DFT results

crystal, method, remark, dissociation energy at 0 K [eV]
the gas-phase dissociation YI2(OH) → YI2 + OH, B2GP-PLYP-D3(BJ)//ωB97X-D3(BJ), not checked against measurements, 5.48